Computed values

1. PaNa₂Cl₆ (space group P4₂/mnm, No. 136): r2SCAN+rVV10 average Bader volume of Na 9.1 Å³, average Bader volume of Pa 19.7 Å³, average Bader volume of Cl 35.5 Å³
2. Bi₂TmTl₃Se₆ (space group C2/m, No. 12): r2SCAN+rVV10 average Bader volume of Tl 30.4 Å³, average Bader volume of Tm 15.6 Å³, average Bader volume of Bi 23.7 Å³, average Bader volume of Se 32.2 Å³